First-principles data

crystal, symmetry, theory, energy of formation [eV/atom]
Sn₂SiGeS₈, "Pmmm, orthorhombic", DFT-PBEsol, -0.19